Simulation summary

ordered Mg0.5Zn0.5O (P3m1), +0.8% isotropic strain within the (0001) plane / rigid-ion Morse (force field) (remark: without LO-TO splitting) / highest-frequency Γ mode without LO–TO splitting: 631 cm^-1